We ran r2SCAN on Ca2AgWO6 in P2_1/c and found that its volume is 13 Å³ per atom.
We ran r2SCAN on Ba2PdF6 in Cmce and found that its field gradient Vzz (Ba) is 5.06 ×10²¹ V/m², its field gradient's asymmetry (Ba) is 0.35, its quadrupole coupling size (Ba) is 28.9 MHz and its highest NQR line (Ba) is 14.7 MHz.